Computed values

Calculations on SrNiP in P-6m2 with GGA-PBEsol yield a formation energy of -0.90 eV/atom.
Calculations on Ca2CdZn3Te6 (calcium cadmium zinc telluride) in P3m1, No. 156 with GGA-PBEsol yield a formation energy of -0.66 eV/atom.